{"compound": "KOs2O5(OH)", "space_group": "C2", "system": "element: Os", "method": "r2SCAN+U+V (U and V by linear response)", "Eg (r2SCAN+U+V) [eV]": 2.31}